* bare Ge(100), with buckled dimers (p(2×2)), reaction WF5* → WF4* + F* (further dissociation; following WF6 → WF5* + F*; the grafted W is bonded to one Ge of the surface), 1.28 nm² cell: r2SCAN+rVV10 transition-state interatomic distance of the F–Ge bond made in the reaction 1.85 Å, transition-state interatomic distance of the W–F bond broken in the reaction 2.60 Å, lower bound on the TS imaginary frequency 101 cm^-1